When Au on Ga's site in alpha-Ga2O3 [R-3c] is calculated with r2SCAN, the nearest-neighbour Au–O distance, charge state -1 is 2.09 Å, the gold displacement from the lattice site in the -1 charge state is 0.22 Å, the nearest-neighbour Au–O distance, charge state -2 is 2.13 Å and the gold displacement from the lattice site in the -2 charge state is 0.72 Å.
When Au_i in polar orthorhombic zirconia is calculated with HSE06, the nearest-neighbour Au–O distance, charge state +4 is 1.96 Å, the nearest-neighbour Au–O distance, charge state +3 is 1.95 Å and the nearest-neighbour Au–O distance, charge state +1 is 2.08 Å.